DFT results

We ran HSE06 on Al_Cd in CdSe2Te2Zn3 [P3m1, no. 156] (substituted fraction x = 1/4) and found that its calculated largest eigenvalue gap in the neighborhood of the Fermi level is 1.143 eV and its calculated occupied-unoccupied gap is 0.000 eV.
We ran HSE06 on Se_Ni in nickel germanate [Fd-3m, no. 227] (substituted fraction x = 1/8) and found that its calculated largest eigenvalue gap in the neighborhood of the Fermi level is 2.112 eV, its calculated occupied-unoccupied gap is 2.112 eV, its total spin moment per cell is 14 Bohr magnetons and its largest local magnetic moment (spin contribution) is 1.754 Bohr magnetons.
When Au_Ag in Ag2SiTe3 [Cm, no. 8] (substituted fraction x = 1/12) is calculated with HISS, the calculated largest eigenvalue gap in the neighborhood of the Fermi level is 1.597 eV and the calculated occupied-unoccupied gap is 1.597 eV.
We ran LDA on neutral V_Cd (site 2 of 3) in Cd6MgSe8Zn [P-42m, no. 111] (supercell size: 32 atoms) and found that its calculated largest eigenvalue gap in the neighborhood of the Fermi level is 0.848 eV and its calculated occupied-unoccupied gap is 0.000 eV.